compound & symmetry & system & functional & remark & change in relaxed ideal work of fracture per Cr atom (energy at the new surface minus that in the bulk, negative if embrittling) [eV] & relative change in relaxed work of separation with respect to the pure crystal [%] & relaxed W_sep (total for the two surfaces) [J m-2] \\
\hline
CoSi₂ & No. 225 & decohesion at a (111) layer of chromium atoms substituting for cobalt, fluorite (C1) structure, 2.05 Cr atoms/nm², i.e. 1 per 4 primitive cells of the cleavage plane, no net charge in the cell, fracture between atomic planes separated by 1.53 Å, both surfaces terminated by Si & PBEsol on rescaled r2SCAN geometries & not checked against measurements & -0.40 & -3.8 & 3.29 \\